First-principles data

At the r2SCAN+rVV10 level, the coincidence interface of Si-terminated CoSi2(111) with two sheets of graphene (matched at 3:7 surface cells, rotated by 10.9°, graphene strained by 0.1% and 0.1%) (remark: not checked against measurements; an idealized interface) shows a cleavage energy within the CoSi2, with the interfacial CoSi2 layer remaining attached of 3.67 J/m^2.

At the RPBE level, the coincidence interface of Si-terminated CoSi2(111) with Ru(0001) (surface cell ratio 7:13, misorientation 5.2°, Ru strain ε1 = 2%, ε2 = 2%) (remark: not checked against measurements; an idealized interface) shows a cleavage energy within the CoSi2, with the interfacial CoSi2 layer remaining attached of 2.44 J/m^2.